Computed values

Q: What does MACE-MPA-0 (machine-learned potential) give for VMoTe2 (P-3m1, No. 164)?
A: The bulk modulus is 80 GPa.

Q: What does PBE+D3(BJ) give for As2Se3 (C2/m) (+1.5% biaxial strain in the (100) plane)?
A: The longest distance from Se to its first shell of neighbours is 3.019 Å and the strain normal to the (100) plane is -0.890 %.

Q: What does r²SCAN give for Na8InHg3Pb4 (P-6m2, No. 187) (ε_biax = +3% in the (0001) plane)?
A: The density of states within about 0.4 eV of the Fermi level is 0.288 states/eV per atom.

Q: What does PBEsol give for Li3Ag3PAs (P3m1) (at 20 GPa)?
A: The density of states within about 0.2 eV of the Fermi level is 0.085 states/eV per atom.

Task: estimate the PBEsol result for AlB3N2P2 (R3m, No. 160) (3 GPa).
Answer: volume 9.8 Å³/atom

Q: What does LDA give for CuAl5 (P-3m1, No. 164) (in the TiAl5 lattice)?
A: The density of states within about 0.4 eV of the Fermi level is 0.373 states/eV per atom.

Q: What does MS2 give for HfMoTi2O8 (Cmm2, No. 35) (remark: doubtful: it includes the strain energy of another functional's geometry)?
A: The energy of formation is -2.99 eV/atom.

Q: What does PET-OMAD-S (machine-learned potential) give for Li3W4O12 (Im-3m, No. 229)?
A: The volume is 12.0 Å³/atom.

Task: estimate the PBEsol result for MgCdZnO3 (P3m1, No. 156).
Answer: volume 10.7 Å³/atom

Q: What does r²SCAN give for omega-phase Ti (ε_biax = +3% in the (10-10) plane)?
A: The lowest optical phonon at the zone centre (negative if imaginary) is 131.6 cm⁻¹.

Q: What does SevenNet-0+D3(BJ) (machine-learned potential) give for GaAl2B3N6 (Cm, No. 8) (ε_[100] = +3%, uniaxial)?
A: The energy relative to the unstrained cell is 7.618 meV/atom and the uniaxial stress, positive in tension is 9.324 GPa.

Q: What does PBE give for TeO2 (P43212) (+1.6% biaxial strain in the (001) plane)?
A: The strain normal to the (001) plane is -0.434 %.

Q: What does PBEsol give for Fe2CoPd2Ni3 (C2/m, No. 12) ((010) plane strained biaxially by +1.6%, remaining dimensions unchanged)?
A: The net moment is 1.28 μB/atom.

Q: What does WC give for RuNi (Pm-3m)?
A: The volume is 12.0 Å³/atom.

Q: What does PBE give for PbCdTe2 (R-3m)?
A: The volume is 31.9 Å³/atom.

Task: estimate the rev-vdW-DF2 result for Ge2SSe (R-3m, No. 166) (remark: without LO-TO splitting).
Answer: top optical phonon 191 cm-1

Task: estimate the PBE result for Li3Ge (Fm-3m, No. 225).
Answer: volume 15.2 Å³/atom

Q: What does PBE give for HfVTi2O8 (Cmm2) (+1% biaxial strain in the (100) plane) (remark: doubtful: the average over energy may be far from the value at the Fermi level itself, and can even change the other way)?
A: The density of states within about 0.4 eV of the Fermi level is 0.258 states/eV per atom.

Task: estimate the PBE result for rock-salt TaC (Fm-3m, No. 225) (ε_biax = -3% in the (001) plane).
Answer: density 15.04 g/cm³, mean distance to the nearest neighbour 2.172 Å, shortest distance from C to its first shell of neighbours 2.172 Å, longest distance from C to its first shell of neighbours 2.259 Å and strain normal to the (001) plane 0.867 %
As measured, unstrained TaC (fcc, Fm-3m) has a density of 14.48 g/cm³.

Q: What does MACE-MPA-0 (machine-learned potential) give for AlGa7PAs7 (Cm, No. 8)?
A: The energy of formation is -0.38 eV/atom.

Q: What does PBEsol give for a sheet of ZrNCl (+2.4% biaxial strain in its plane) (remark: without LO-TO splitting)?
A: The top optical phonon is 601 cm-1.

Q: What does PET-OMat-S (machine-learned potential) give for VSnO4 (Cmmm, No. 65)?
A: The volume is 11.4 Å³/atom.

Task: estimate the PBEsol result for Sc2BiAlO6 (R3).
Answer: density 6.093 g/cm³, mean distance to the nearest neighbour 2.004 Å, lattice constant a 5.345 Å, lattice constant c 13.94 Å and mean distance from the Al site to its 6 nearest neighbours 1.939 Å

Task: estimate the PBE result for In2Ga3P3As2 (Cm, No. 8) (ε_biax = -0.75% in the (100) plane).
Answer: energy relative to the unstrained cell 1.205 meV/atom and mean in-plane stress, positive in tension -1.001 GPa